We ran vdW-DF3-opt2 on K$_{3}$VTe$_{4}$ (#217) and found that its E$_{form}$ is -0.7 eV per atom. We ran DFT (LDA) on β-ZrSi (+1.5% uniaxial strain along [100]) and found that its DOS near E$_{F}$ (about ±0.2 eV) is 0.263 states/eV per atom, its mean magnitude of the group velocity on the Fermi surface is 4.880 10⁵ m/s, its strain energy E$_{s}$ is 1.968 meV per atom and its axial stress under uniaxial loading (tensile positive) is 2.579 GPa.